{"compound": "amorphous In-Ga oxide (In:Ga = 1:2)", "system": "In atom (bonded to 6 O; 3.68 Å from the defect) at interstitial H (charge -1; as H on metal; nearest metals Ga at 1.6 Å, In at 2.1 Å, Ga at 2.8 Å, Ga at 2.8 Å and Ga at 2.8 Å)", "method": "r2SCAN meta-GGA", "remark": "such values missed their lab check, which had only other elements; a learned potential made the glass; usually not the lowest form at this charge; the sign means little, as η is near 1", "quadrupole coupling C_Q of ¹¹⁵In [MHz]": 121, "field-gradient asymmetry η": 0.96}
{"compound": "amorphous InGaZnO_x (In/Ga/Zn molar ratio 3/2/1)", "system": "In atom (bonded to 5 O and 1 H; to 6 O without the defect; 1.96 Å from the defect) at an O vacancy holding one H (charge +1; as H on metal; the missing O was bonded to 1 In, 2 Ga and 1 Zn; nearest metals Ga at 1.8 Å, In at 2.0 Å, Ga at 2.6 Å, Zn at 3.1 Å and Ga at 3.2 Å)", "method": "LAK on r2SCAN geometries", "remark": "such values missed their lab check, which had only other elements; a learned potential made the glass", "quadrupole coupling C_Q of ¹¹⁵In [MHz]": 191}
{"compound": "a-InGaO (In:Ga = 3:1)", "system": "In atom (bonded to 6 O at 2.10 to 2.22 Å), defect-free, melt-quenched sample 8", "method": "HSE06 on r2SCAN geometries", "remark": "such values missed their lab check, which had only other elements; a learned potential made the glass", "quadrupole coupling C_Q of ¹¹⁵In [MHz]": 140}
{"compound": "non-crystalline In₂O₃", "system": "In atom (bonded to 6 O; 3.95 Å from the defect) at an O vacancy with one H 2.6 Å away (charge -1; as H on metal; the missing O was bonded to 4 In; the metals nearest to the vacant site are In at 1.8 Å, In at 2.1 Å, In at 2.3 Å, In at 3.0 Å and In at 3.9 Å)", "method": "r2SCAN meta-GGA", "remark": "such values missed their lab check, which had only other elements; a learned potential made the glass; it may ionize in a larger cell; metals trap two of the electrons, and in HSE06 such forms are almost never as stable as charge +1", "quadrupole coupling C_Q of ¹¹⁵In [MHz]": -139, "field-gradient asymmetry η": 0.63}